Relaxed structures from a DFT study of chd adsorbed on Ir(111) precovered with 2.9 CH2CHCH2 per nm²

They can include metastable forms and reference structures, such as a clean host or a free molecule. Learned potentials proposed many of the starting structures, and made any amorphous part.

A slab (C15H23Ir96), relaxed in rev-vdW-DF2 with the first 64 atoms held:
134
Lattice="10.9144 0 0 -5.4572 9.4522 0 0 0 27.5" pbc="T T F"
Ir 1.364 0.788 6
Ir 4.093 0.788 6
Ir 6.822 0.788 6
Ir 9.55 0.788 6
Ir 0 3.151 6
Ir 2.729 3.151 6
Ir 5.457 3.151 6
Ir 8.186 3.151 6
Ir -1.364 5.514 6
Ir 1.364 5.514 6
Ir 4.093 5.514 6
Ir 6.822 5.514 6
Ir -2.729 7.877 6
Ir 0 7.877 6
Ir 2.729 7.877 6
Ir 5.457 7.877 6
Ir 0 0 8.228
Ir 2.729 0 8.228
Ir 5.457 0 8.228
Ir 8.186 0 8.228
Ir -1.364 2.363 8.228
Ir 1.364 2.363 8.228
Ir 4.093 2.363 8.228
Ir 6.822 2.363 8.228
Ir -2.729 4.726 8.228
Ir 0 4.726 8.228
Ir 2.729 4.726 8.228
Ir 5.457 4.726 8.228
Ir -4.093 7.089 8.228
Ir -1.364 7.089 8.228
Ir 1.364 7.089 8.228
Ir 4.093 7.089 8.228
Ir 0 1.575 10.456
Ir 2.729 1.575 10.456
Ir 5.457 1.575 10.456
Ir 8.186 1.575 10.456
Ir -1.364 3.938 10.456
Ir 1.364 3.938 10.456
Ir 4.093 3.938 10.456
Ir 6.822 3.938 10.456
Ir -2.729 6.301 10.456
Ir 0 6.301 10.456
Ir 2.729 6.301 10.456
Ir 5.457 6.301 10.456
Ir -4.093 8.665 10.456
Ir -1.364 8.665 10.456
Ir 1.364 8.665 10.456
Ir 4.093 8.665 10.456
Ir 1.364 0.788 12.684
Ir 4.093 0.788 12.684
Ir 6.822 0.788 12.684
Ir 9.55 0.788 12.684
Ir 0 3.151 12.684
Ir 2.729 3.151 12.684
Ir 5.457 3.151 12.684
Ir 8.186 3.151 12.684
Ir -1.364 5.514 12.684
Ir 1.364 5.514 12.684
Ir 4.093 5.514 12.684
Ir 6.822 5.514 12.684
Ir -2.729 7.877 12.684
Ir 0 7.877 12.684
Ir 2.729 7.877 12.684
Ir 5.457 7.877 12.684
Ir 0.007 0.011 14.903
Ir 8.204 0.01 14.906
Ir -1.362 2.365 14.911
Ir 1.375 2.361 14.93
Ir 4.107 2.355 14.898
Ir 6.838 2.365 14.936
Ir 0.001 4.716 14.91
Ir 2.736 4.718 14.916
Ir 5.459 4.73 14.904
Ir 8.165 4.715 14.948
Ir -1.358 7.069 14.926
Ir 1.37 7.075 14.9
Ir 4.097 7.091 14.929
Ir 6.822 7.076 14.899
Ir -2.717 9.445 14.889
Ir 0.012 9.443 14.902
Ir 4.086 3.913 17.027
Ir 1.414 8.632 17.015
Ir -4.075 8.662 17.006
Ir 2.761 1.527 17.132
Ir 5.482 1.526 17.107
Ir -1.369 3.94 17.053
Ir 1.356 3.953 17.145
Ir 0.04 6.303 17.15
Ir -1.344 8.64 17.145
Ir 4.135 8.696 17.15
Ir 8.205 1.545 17.192
Ir 0.032 1.593 17.189
Ir -2.749 6.325 17.155
Ir 2.74 6.272 17.151
Ir 5.443 6.322 17.163
Ir 6.819 3.96 17.263
C 6.033 1.697 19.145
C -1.313 7.812 19.145
C 7.474 1.26 19.208
C 2.235 1.366 19.18
C 0.899 2.031 19.168
C 5.871 3.149 19.242
C 1.029 3.515 19.2
C 3.357 6.133 19.183
C 4.699 6.784 19.16
C -2.532 6.953 19.188
C -0.069 6.988 19.167
C 4.596 8.272 19.181
H 7.514 0.175 19.404
H 4.859 3.533 19.429
H -1.794 3.764 19.382
C 6.981 4.028 19.432
H 2.202 0.32 19.514
H 3.391 5.089 19.52
H -3.433 7.479 19.539
H 0.821 7.571 19.451
H 5.521 8.769 19.507
H 0.143 4.035 19.581
H 5.316 1.115 19.746
H 1.92 3.862 19.748
H 6.719 5.042 19.729
H 0.137 1.584 19.828
H 2.998 1.915 19.761
H -2.377 6.041 19.783
H -0.128 6.082 19.797
H 5.454 6.356 19.845
H 2.602 6.678 19.776
H 3.751 8.648 19.784
H -1.317 8.703 19.799
C 8.267 3.511 20.05
C 8.24 2.006 20.292
H 9.259 1.609 20.406
H 8.452 4.048 20.998
H 7.718 1.809 21.252

A slab (C15H23Ir96), relaxed in rev-vdW-DF2 with the first 64 atoms held:
134
Lattice="10.9144 0 0 -5.4572 9.4522 0 0 0 27.5" pbc="T T F"
Ir 1.364 0.788 6
Ir 4.093 0.788 6
Ir 6.822 0.788 6
Ir 9.55 0.788 6
Ir 0 3.151 6
Ir 2.729 3.151 6
Ir 5.457 3.151 6
Ir 8.186 3.151 6
Ir -1.364 5.514 6
Ir 1.364 5.514 6
Ir 4.093 5.514 6
Ir 6.822 5.514 6
Ir -2.729 7.877 6
Ir 0 7.877 6
Ir 2.729 7.877 6
Ir 5.457 7.877 6
Ir 0 0 8.228
Ir 2.729 0 8.228
Ir 5.457 0 8.228
Ir 8.186 0 8.228
Ir -1.364 2.363 8.228
Ir 1.364 2.363 8.228
Ir 4.093 2.363 8.228
Ir 6.822 2.363 8.228
Ir -2.729 4.726 8.228
Ir 0 4.726 8.228
Ir 2.729 4.726 8.228
Ir 5.457 4.726 8.228
Ir -4.093 7.089 8.228
Ir -1.364 7.089 8.228
Ir 1.364 7.089 8.228
Ir 4.093 7.089 8.228
Ir 0 1.575 10.456
Ir 2.729 1.575 10.456
Ir 5.457 1.575 10.456
Ir 8.186 1.575 10.456
Ir -1.364 3.938 10.456
Ir 1.364 3.938 10.456
Ir 4.093 3.938 10.456
Ir 6.822 3.938 10.456
Ir -2.729 6.301 10.456
Ir 0 6.301 10.456
Ir 2.729 6.301 10.456
Ir 5.457 6.301 10.456
Ir -4.093 8.665 10.456
Ir -1.364 8.665 10.456
Ir 1.364 8.665 10.456
Ir 4.093 8.665 10.456
Ir 1.364 0.788 12.684
Ir 4.093 0.788 12.684
Ir 6.822 0.788 12.684
Ir 9.55 0.788 12.684
Ir 0 3.151 12.684
Ir 2.729 3.151 12.684
Ir 5.457 3.151 12.684
Ir 8.186 3.151 12.684
Ir -1.364 5.514 12.684
Ir 1.364 5.514 12.684
Ir 4.093 5.514 12.684
Ir 6.822 5.514 12.684
Ir -2.729 7.877 12.684
Ir 0 7.877 12.684
Ir 2.729 7.877 12.684
Ir 5.457 7.877 12.684
Ir 2.752 0.002 14.911
Ir 8.195 0.002 14.898
Ir 4.097 2.347 14.925
Ir 1.381 2.367 14.911
Ir 6.829 2.366 14.93
Ir 9.547 2.364 14.897
Ir 0.007 4.723 14.914
Ir 2.739 4.715 14.92
Ir 5.463 4.729 14.903
Ir 8.166 4.721 14.943
Ir -4.083 7.073 14.896
Ir -1.355 7.074 14.929
Ir 1.374 7.074 14.901
Ir 4.096 7.084 14.921
Ir -5.445 9.444 14.885
Ir 0.011 9.447 14.908
Ir -0.023 1.572 17.043
Ir -1.361 3.936 17.047
Ir 4.104 3.924 17.032
Ir 1.416 8.631 17.018
Ir -4.076 8.672 17.009
Ir 5.495 1.528 17.128
Ir 0.051 6.295 17.143
Ir 4.136 8.685 17.14
Ir 8.214 1.545 17.168
Ir 1.362 3.939 17.152
Ir -2.74 6.332 17.158
Ir 2.754 6.27 17.156
Ir 5.464 6.326 17.159
Ir -1.323 8.636 17.155
Ir 2.732 1.542 17.26
Ir 6.833 3.962 17.268
C 7.567 1.275 19.192
C 6.125 1.706 19.16
C 1.486 2.109 19.213
C 1.287 3.555 19.248
C 3.428 6.15 19.177
C 4.763 6.813 19.152
C -0.049 6.914 19.173
C -2.513 6.986 19.189
C -1.258 7.788 19.15
C 4.643 8.3 19.167
H 0.581 1.48 19.305
C 5.959 3.158 19.257
H -1.707 3.827 19.312
H 7.613 0.194 19.404
C 2.745 1.466 19.404
C 7.064 4.044 19.428
H 4.954 3.546 19.46
H 3.505 5.108 19.509
H 0.859 7.454 19.479
H -3.393 7.559 19.52
H 5.576 8.802 19.475
H 0.306 3.848 19.635
H 6.795 5.054 19.733
H 2.729 0.436 19.766
H 5.434 1.114 19.78
H 3.543 2.077 19.836
H 2.086 4.095 19.764
H -0.159 6.001 19.785
H -2.407 6.079 19.802
H 5.518 6.394 19.841
H 2.671 6.672 19.79
H -1.208 8.667 19.817
H 3.812 8.671 19.791
C 8.374 3.542 20.003
C 8.389 2.034 20.229
H 9.424 1.656 20.262
H -2.335 4.074 20.95
H 7.943 1.82 21.222

A slab (C15H23Ir96), relaxed in rev-vdW-DF2 with the first 64 atoms held:
134
Lattice="10.9144 0 0 -5.4572 9.4522 0 0 0 27.5" pbc="T T F"
Ir 1.364 0.788 6
Ir 4.093 0.788 6
Ir 6.822 0.788 6
Ir 9.55 0.788 6
Ir 0 3.151 6
Ir 2.729 3.151 6
Ir 5.457 3.151 6
Ir 8.186 3.151 6
Ir -1.364 5.514 6
Ir 1.364 5.514 6
Ir 4.093 5.514 6
Ir 6.822 5.514 6
Ir -2.729 7.877 6
Ir 0 7.877 6
Ir 2.729 7.877 6
Ir 5.457 7.877 6
Ir 0 0 8.228
Ir 2.729 0 8.228
Ir 5.457 0 8.228
Ir 8.186 0 8.228
Ir -1.364 2.363 8.228
Ir 1.364 2.363 8.228
Ir 4.093 2.363 8.228
Ir 6.822 2.363 8.228
Ir -2.729 4.726 8.228
Ir 0 4.726 8.228
Ir 2.729 4.726 8.228
Ir 5.457 4.726 8.228
Ir -4.093 7.089 8.228
Ir -1.364 7.089 8.228
Ir 1.364 7.089 8.228
Ir 4.093 7.089 8.228
Ir 0 1.575 10.456
Ir 2.729 1.575 10.456
Ir 5.457 1.575 10.456
Ir 8.186 1.575 10.456
Ir -1.364 3.938 10.456
Ir 1.364 3.938 10.456
Ir 4.093 3.938 10.456
Ir 6.822 3.938 10.456
Ir -2.729 6.301 10.456
Ir 0 6.301 10.456
Ir 2.729 6.301 10.456
Ir 5.457 6.301 10.456
Ir -4.093 8.665 10.456
Ir -1.364 8.665 10.456
Ir 1.364 8.665 10.456
Ir 4.093 8.665 10.456
Ir 1.364 0.788 12.684
Ir 4.093 0.788 12.684
Ir 6.822 0.788 12.684
Ir 9.55 0.788 12.684
Ir 0 3.151 12.684
Ir 2.729 3.151 12.684
Ir 5.457 3.151 12.684
Ir 8.186 3.151 12.684
Ir -1.364 5.514 12.684
Ir 1.364 5.514 12.684
Ir 4.093 5.514 12.684
Ir 6.822 5.514 12.684
Ir -2.729 7.877 12.684
Ir 0 7.877 12.684
Ir 2.729 7.877 12.684
Ir 5.457 7.877 12.684
Ir 6.838 2.347 14.886
Ir -1.345 2.367 14.917
Ir 1.37 2.36 14.882
Ir 4.115 2.371 14.918
Ir -2.697 4.727 14.938
Ir -0.004 4.747 14.896
Ir 2.739 4.729 14.923
Ir 5.46 4.717 14.894
Ir -4.087 7.09 14.901
Ir -1.356 7.096 14.93
Ir 1.362 7.08 14.948
Ir 4.088 7.087 14.911
Ir -2.717 9.443 14.898
Ir 0.012 9.434 14.923
Ir 2.741 9.431 14.903
Ir 5.46 9.44 14.916
Ir 2.738 1.599 17.009
Ir 8.218 1.551 17.026
Ir 1.357 3.917 17.026
Ir 6.808 3.915 17.049
Ir 5.49 6.273 17.024
Ir 0.056 1.573 17.142
Ir 2.702 6.278 17.149
Ir -4.083 8.66 17.142
Ir -1.378 8.715 17.15
Ir 1.42 8.665 17.136
Ir 5.517 1.558 17.153
Ir -2.753 6.307 17.16
Ir -0.054 6.292 17.162
Ir 4.121 8.63 17.154
Ir -1.378 3.875 17.26
Ir 4.097 3.913 17.288
C 5.596 0.714 19.144
C -4.748 9.119 19.141
C 0.652 1.157 19.152
H 6.949 3.832 19.168
C -0.81 5.921 19.187
C 2.771 5.952 19.248
C -2.255 6.355 19.228
C 4.799 8.524 19.178
C 1.324 9.261 19.171
C -1.133 9.394 19.178
C -0.679 4.452 19.266
C 3.937 5.067 19.293
H 1.617 1.621 19.414
C -1.812 3.58 19.378
C 3.873 3.652 19.415
H 7.7 0.324 19.486
H 3.459 0.536 19.509
H 0.31 4.039 19.5
H 4.91 5.533 19.486
H -2.347 7.405 19.503
H 4.812 7.494 19.547
H 9.319 2.541 19.63
H 1.855 5.464 19.601
H 2.909 3.208 19.686
H 2.915 6.917 19.745
H -0.119 1.559 19.833
H 5.668 1.583 19.82
H 4.735 3.14 19.843
H -0.11 6.484 19.831
H 1.183 8.348 19.776
H -1.043 8.497 19.81
H -3.999 8.653 19.808
H 4.077 9.117 19.768
C 7.775 4.069 19.904
C -3.116 5.556 20.197
H 6.78 5.976 20.23
H 7.503 3.481 20.8
H -2.686 5.706 21.209

A slab (C9H15Ir96), relaxed in rev-vdW-DF2 with the first 64 atoms held:
120
Lattice="10.9144 0 0 -5.4572 9.4522 0 0 0 27.5" pbc="T T F"
Ir 1.364 0.788 6
Ir 4.093 0.788 6
Ir 6.822 0.788 6
Ir 9.55 0.788 6
Ir 0 3.151 6
Ir 2.729 3.151 6
Ir 5.457 3.151 6
Ir 8.186 3.151 6
Ir -1.364 5.514 6
Ir 1.364 5.514 6
Ir 4.093 5.514 6
Ir 6.822 5.514 6
Ir -2.729 7.877 6
Ir 0 7.877 6
Ir 2.729 7.877 6
Ir 5.457 7.877 6
Ir 0 0 8.228
Ir 2.729 0 8.228
Ir 5.457 0 8.228
Ir 8.186 0 8.228
Ir -1.364 2.363 8.228
Ir 1.364 2.363 8.228
Ir 4.093 2.363 8.228
Ir 6.822 2.363 8.228
Ir -2.729 4.726 8.228
Ir 0 4.726 8.228
Ir 2.729 4.726 8.228
Ir 5.457 4.726 8.228
Ir -4.093 7.089 8.228
Ir -1.364 7.089 8.228
Ir 1.364 7.089 8.228
Ir 4.093 7.089 8.228
Ir 0 1.575 10.456
Ir 2.729 1.575 10.456
Ir 5.457 1.575 10.456
Ir 8.186 1.575 10.456
Ir -1.364 3.938 10.456
Ir 1.364 3.938 10.456
Ir 4.093 3.938 10.456
Ir 6.822 3.938 10.456
Ir -2.729 6.301 10.456
Ir 0 6.301 10.456
Ir 2.729 6.301 10.456
Ir 5.457 6.301 10.456
Ir -4.093 8.665 10.456
Ir -1.364 8.665 10.456
Ir 1.364 8.665 10.456
Ir 4.093 8.665 10.456
Ir 1.364 0.788 12.684
Ir 4.093 0.788 12.684
Ir 6.822 0.788 12.684
Ir 9.55 0.788 12.684
Ir 0 3.151 12.684
Ir 2.729 3.151 12.684
Ir 5.457 3.151 12.684
Ir 8.186 3.151 12.684
Ir -1.364 5.514 12.684
Ir 1.364 5.514 12.684
Ir 4.093 5.514 12.684
Ir 6.822 5.514 12.684
Ir -2.729 7.877 12.684
Ir 0 7.877 12.684
Ir 2.729 7.877 12.684
Ir 5.457 7.877 12.684
Ir 0.009 0.004 14.911
Ir -1.341 2.37 14.894
Ir 1.378 2.363 14.933
Ir 4.09 2.353 14.898
Ir 6.831 2.36 14.91
Ir -2.72 4.738 14.904
Ir 0.015 4.728 14.913
Ir 2.73 4.723 14.921
Ir 5.451 4.733 14.893
Ir -1.357 7.079 14.932
Ir 1.372 7.077 14.914
Ir 4.096 7.087 14.931
Ir 6.822 7.084 14.904
Ir -2.718 9.445 14.903
Ir 0.005 9.428 14.9
Ir 2.744 9.442 14.9
Ir 4.118 3.891 17.049
Ir -4.079 8.659 17.02
Ir 5.484 1.562 17.076
Ir 8.203 1.585 17.071
Ir -1.388 3.946 17.051
Ir 6.818 3.925 17.074
Ir 0.043 6.313 17.149
Ir 1.409 8.682 17.051
Ir 2.768 1.536 17.168
Ir 0.015 1.586 17.179
Ir 1.341 3.952 17.151
Ir -2.761 6.296 17.167
Ir 2.743 6.264 17.153
Ir 5.451 6.291 17.175
Ir -1.346 8.646 17.175
Ir 4.12 8.697 17.17
C 2.164 1.397 19.206
C 0.808 2.019 19.17
C 0.864 3.506 19.186
C 3.374 6.054 19.182
C 4.692 6.745 19.171
C -2.559 6.879 19.207
C -0.083 6.955 19.18
C -1.345 7.745 19.168
C 4.561 8.231 19.203
H -0.088 3.966 19.489
H 3.453 4.997 19.477
H 0.791 7.558 19.47
H 5.471 8.744 19.543
H 2.159 0.354 19.551
H -3.46 7.398 19.563
H 0.034 1.553 19.806
H 2.91 1.975 19.776
H 1.693 3.925 19.783
H -2.423 5.94 19.769
H -0.123 6.034 19.786
H 5.48 6.304 19.807
H 2.598 6.556 19.784
H -1.361 8.649 19.803
H 3.692 8.595 19.776
